First-principles data

[r2SCAN+rVV10] amorphous SiO2 of low density, one CH4 molecule, at one cell's lowest site, centred 3.2 Å from the nearest atom of the undisturbed glass, closest contact H to O 2.68 Å, at rest (remark: the glass is a bond-switching model): net Bader charge on the molecule = 0.02 e, longest molecular bond length = 1.093 Å, max. glass-atom displacement = 0.02 Å, glass-network distortion energy ΔE_dist = 0.00 eV